Crystal, Space group, System, Theory, Remark, Result, experiment
Cs2AgInCl6 double perovskite, No. 225, -, DFT (PBEsol), doubtful, mean electronic relative permittivity 3.993; long-wavelength refractive index (mean over directions) 1.998, -
PbFCl-type YOCl, -, -, DFT-LDA, -, mean electronic relative permittivity 4.447; long-wavelength refractive index (mean over directions) 2.109; birefringence (extraordinary less ordinary index) -0.061, -
HfSiO4, No. 216, at 1.5 GPa, DFT (PBEsol), -, mean electronic relative permittivity 2.240, HfSiO4 (phase not stated) at ambient pressure: electronic permittivity 3.8
hexagonal H4NF, -, -, DFT (PBEsol), -, mean electronic relative permittivity 1.781; long-wavelength refractive index (mean over directions) 1.335; birefringence (extraordinary less ordinary index) 0.001, "refractive index 1.315 (solid, at 589 nm, hexagonal)"
SnPtS4, No. 12, +1.5% biaxial strain in the (001) plane, PBE+D3(BJ), doubtful, mean electronic relative permittivity 10.63; long-wavelength refractive index (mean over directions) 3.260, -
Li2TaNbS6, No. 146, +1% biaxial strain in the (0001) plane, DFT (PBE), doubtful, mean electronic relative permittivity 14.21; long-wavelength refractive index (mean over directions) 3.770, -
Mo2Se3Te, No. 156, -0.75% biaxial strain in the (0001) plane, PBE+D3(BJ), doubtful, mean electronic relative permittivity 15.62; long-wavelength refractive index (mean over directions) 3.952, -
perovskite BaZrS3, No. 62, +2% biaxial strain in the (100) plane, DFT (PBEsol), doubtful, mean electronic relative permittivity 8.173; long-wavelength refractive index (mean over directions) 2.859, -
tetragonal AgI, -, -, PBE+D3(BJ), doubtful, mean electronic relative permittivity 5.968, "AgI (zincblende, F-43m): electronic permittivity 4.9"
SnGeO4, Pnc2, -, DFT (PBE), doubtful, mean electronic relative permittivity 5.075; long-wavelength refractive index (mean over directions) 2.253, -
SrHfO3, No. 221, on the lattice of SrTiO3, DFT (PBEsol), -, mean electronic relative permittivity 4.471; long-wavelength refractive index (mean over directions) 2.115; birefringence (extraordinary less ordinary index) 0.000, -
wurtzite SnC, -, -0.75% biaxial strain in the (0001) plane, DFT (PBE), doubtful, mean electronic relative permittivity 10.09, -